Computed values

At the DFT (r2SCAN) level, tetragonal CaCl2 in P42/mnm (at 3 gigapascals) shows a hole effective mass (harmonic mean over directions) of 1.943 mₑ.
According to DFT (PBEsol), monoclinic Hf2Zr3Ti2N7 in C2/m has a shortest Zr–neighbor distance in the first coordination shell of 2.242 Å and a longest Zr–neighbour distance in the first coordination sphere of 2.300 Å.
At the r2SCAN+rVV10 level, Cd2SSe in R-3m (at 2 GPa) shows a computed E_g of 0.19 eV.
According to SevenNet-l3i5 (machine-learned potential), monoclinic Ge2Bi2Te5 in Cm (remark: without LO-TO splitting) has a highest optical phonon frequency at Γ of 155 cm⁻¹.
At the DFT (r2SCAN) level, orthorhombic NbVN2 in Pmm2 shows a D(E) averaged from about 0.2 eV below to about 0.2 eV above E_F of 0.107 states/eV per atom, a G_Hill of 238.8 GPa and a Young's modulus (Voigt–Reuss–Hill average) of 577.9 GPa.
At the DFT (PBEsol) level, monoclinic YSc2In3N6 in C2/m (uniaxially strained by -0.8% along [010]) shows an average volume per atom of 12.4 Å³/atom.
At the GFN1-xTB (tight binding) level, orthorhombic Ga3PAs2 in Imm2 shows an average volume per atom of 23.4 Å³/atom.
At the hybrid DFT (HSE06) level, trigonal Cu2GaAlO4 in P-3m1 shows a computed E_g (direct) of 3.982 eV.
According to PET-MAD-S 1.6 (machine-learned potential), tetragonal Cs2Rb2Cl3Br in P4mm (remark: without LO-TO splitting) has a highest optical phonon frequency at Γ of 142 cm⁻¹.
According to PET-OMat-S (machine-learned potential), GeSb2Te4 in I-4m2 has an average volume per atom of 32.4 Å³/atom.
At the DFT (PBEsol) level, orthorhombic Ba3Ti2SnO9 in Pmm2 shows a computed E_g of 2.29 eV.
At the hybrid DFT (HSE06) level, rhombohedral BaHgO2 in R-3m shows a computed E_g of 3.93 eV.